Calculated properties

Ca3MgGe8O20 in No. 6; r²SCAN; energy of mixing from CaGe2O5 and MgGe2O5 in the Pbam structure 4.699 meV/atom